compound	space group	theory	volume [Å³/atom]
Zr3S4Te2	C2/m	r2SCAN+D3(BJ)	26.5